First-principles data

Within ωB97M-V/SMD//B3LYP-D4 with 12 explicit outer waters plus a DLPNO-CCSD(T) correction found without them, the solution-phase binding step Cl⁻ + [SbCl<sub>4</sub>(H<sub>2</sub>O)]⁻ ⇄ [SbCl<sub>5</sub>]²⁻ + H<sub>2</sub>O (solvent: water) (remark: the same calculation in ωB97M-V/SMD missed its lab check; the method's mean absolute error on like measurements is 2.3 log units) is found to have a binding constant expressed as log10 K at 25 °C of -1.7. Within transition-state theory on rev-vdW-DF2//r2SCAN+rVV10, methoxo(methyl)bis(methylcyclopentadienyl)hafnium adsorbed on a full inhibitor layer of 3-hexyne (bound by hexyne → C6H9* + ½ H2; 2.7 per nm²) on Cu(111) (clean surface) (1.48 nm² cell) (remark: not checked against measurements; with estimated vibrations) is found to have a log10 k<sub>des</sub> (k<sub>des</sub> in s⁻¹) for desorption of the intact molecule at 150 °C of 12.7. Within ωB97M-V//ωB97X-D3(BJ), gaseous PhNO2 (name: nitrobenzene) is found to have a contribution of carbon 2p atomic orbitals to the molecular orbital holding the excess electron in the relaxed anion of 39 %, a contribution of oxygen 2p atomic orbitals to the molecular orbital holding the excess electron in the relaxed anion of 38 %, a contribution of nitrogen 2p atomic orbitals to the molecular orbital holding the excess electron in the relaxed anion of 20 % and an excess-electron orbital RMS radius (optimised anion) of 2.2 Å. Within optB88-vdW//r2SCAN+rVV10, the reaction Ru(cymene)(chd) → Ru(cymene)* + chd (Ru(cymene)(chd) = (1,3-cyclohexadiene)(p-cymene)ruthenium) on a-HfO<sub>2</sub> with a surface OH coverage of 6.7 per nm² (1.19 nm² cell) (remark: not checked against measurements; one patch of a glass that a learned potential made) is found to have an energy change of reaction from isolated reactants to adsorbed products of 1.09 eV, a reaction energy from the separated reactants to the separated products of 1.73 eV, an overall energy change from isolated reactants to isolated products (with annealing of the surface) of 1.27 eV and a ΔE<sub>des</sub> (gaseous product) of 0.64 eV. EtSH adsorbed on α-cristobalite SiO2(101) with 2.4 OSiMe3 and 2.4 OH per nm² (coverage 0.61 per nm², intact) was studied in r2SCAN+rVV10 (remark: one of several forms of this termination), where its Bader charge on the adsorbate (net, positive for electron loss) equals 0.04 e and its shift in the local vacuum level above the surface upon adsorption equals -0.24 eV. Within DFT-r2SCAN, a H<sub>i</sub>-N<sub>i</sub> pair in AlN (charge -2, Cs symmetry, local vibrational mode: the highest of 4) is found to have a deuterium isotopic shift Δν in the harmonic approximation (D substituted for the defect H) of -514.9 cm-1 and a ν(H)/ν(D) (harmonic, H → D at the defect) of 1.397. Within rev-vdW-DF2 on r2SCAN+rVV10 geometries, the reaction Mg-O + H2O → Mg-OH + H-O of one molecule with one Mg-O bond in amorphous CaMgSi2O6 (at one 1.91 Å bond picked as typical, with the attacked Mg bonded to 4 O, and the leaving O to 1 Si, 1 Mg and 1 Ca at angles of 98° and 142° to the bond) (remark: barely checked against measurements; a learned potential made the glass; other bonds change too; probably about 0.2 eV too low, to judge by coupled cluster on molecules; the search is unsure in glasses with a metal; includes the molecule's move from another atom, where it may react more easily; the attacked bond doesn't fully break) is found to have an E<sub>TS</sub> − E(lowest state of the molecule beside the bond) of 1.10 eV. Pt<sub>5</sub>ZnAs (P4/mmm) (r2SCAN structure) was studied in LAK + Boltzmann transport with a constant mean free path (remark: the same calculation in r2SCAN missed its lab check), where its Hall carrier concentration n<sub>H</sub> at 295 K (from the magnitude of the mean R<sub>H</sub>) equals 1.35 ×10²² cm⁻³ and its μ<sub>Hall</sub>/ℓ (T = 295 K, MFP ℓ in nm) equals 3.11 cm² V⁻¹ s⁻¹. oxygen-deficient Ga-doped rutile TiO<sub>2</sub> (2 Ti-site Ga and 1 O vacancy in 8 f.u.) (lowest arrangement found, (110) film clamped to the lattice of IrO2, space group P1, the ideal rutile cell's axes a ≤ b) was studied in DFT (LDA) (remark: not checked against measurements; for one orientation of the dopants), where its lattice parameter along the a axis equals 4.430 Å, its cell length b equals 4.449 Å, its lattice constant c equals 3.140 Å, its V per formula unit equals 30.93 Å3 and its maximum deviation from 90° of the angles between lattice vectors equals 1.8 degrees. Within ωB97M-V//ωB97X-D3(BJ), gaseous InMe2(OMe) (name: methoxodimethylindium) is found to have a contribution of indium 5p atomic orbitals to the molecular orbital holding the excess electron in the relaxed anion of 43 %, a contribution of indium 5s atomic orbitals to the molecular orbital holding the excess electron in the relaxed anion of 23 %, a contribution of carbon 2p atomic orbitals to the molecular orbital holding the excess electron in the relaxed anion of 11 %, a contribution of oxygen 2p atomic orbitals to the molecular orbital holding the excess electron in the relaxed anion of 5 %, a contribution of hydrogen 1s atomic orbitals to the molecular orbital holding the excess electron in the relaxed anion of 5 % and a fraction of the relaxed anion's excess-electron orbital outside the occupied free-atom shells of 9 %. Within TASK, an interstitial H atom near the interface of an Al<sub>2</sub>O<sub>3</sub> layer on Si(001) (7.9 Å into the Si from interface 2, the lower (001) face of Si against Al2O3, bonded to 2 Si at charge +1, bonded to 1 Si at charge -1) (remark: one site in one model; the same calculation in HSE06 missed its lab check) is found to have an effective correlation energy U for defect charge q = 0 of 0.01 eV. Within DFT-r2SCAN, N on O's site in amorphous In-Ga-Zn oxide (In:Ga:Zn = 2:1:2) (charge +1, as N bonded to an O, with O bonded to Zn at 1.93 Å, and N bonded to Zn at 2.03 Å, In at 2.14 Å, In at 2.23 Å) (remark: a learned potential made the glass; in a larger cell the conduction band may take its electrons) is found to have a r(O–N) of 1.478 Å, a highest harmonic vibrational frequency of the defect atoms (host fixed) of 798 cm-1, a net Bader charge of that oxygen atom of -0.82 e and a net Bader charge of that nitrogen atom of -0.83 e. A surface O atom (bonded to 3 Ga; 2.8 Å below the surface's top heavy atom) of InGaZnO<sub>4</sub> (amorphous, bare surface) was studied in r2SCAN+rVV10 (remark: one small patch, and a learned potential made the glass), where its shortest O–Ga bond equals 1.87 Å and its longest O–Ga bond length equals 1.95 Å. Within RPA@PBEsol//r2SCAN+rVV10, DMAC on Si(111) with every top-layer Si atom capped by one Cl (coverage 0.87 per nm², intact) (remark: not checked against measurements; counts from the monomer, though the vapour can be largely dimers) is found to have an adsorption energy E<sub>ads</sub> (negative = exothermic) of -0.29 eV. Within HSE06 ΔSCF on r2SCAN+rVV10 geometries, a surface Al atom (bonded to 3 O, and to S of the adsorbate; 0.3 Å above the adsorbate-free surface's top heavy atom) beside intact adsorbed MeSH on bare (0001) surface of α-Al<sub>2</sub>O<sub>3</sub> (coverage 0.73 per nm²) (remark: its lab check passed, but had no case like this; its calibration, in a metal, may not carry over) is found to have an Al 2p3/2 binding energy (referenced to the vacuum level of the adsorbate-free surface, calibrated to one measured line) of 78.36 eV. Within r2SCAN with semicore states, an O atom (bonded to 3 Ga at 1.84 to 1.95 Å) (the lower in coupling of 2 such) in amorphous In-Ga mixed oxide with a molar In-to-Ga ratio of 1:5 (defect-free, quenched sample 2) (remark: such values missed their lab check; a learned potential made the glass) is found to have a ¹⁷O quadrupole coupling constant (C_Q) of 4.86 MHz.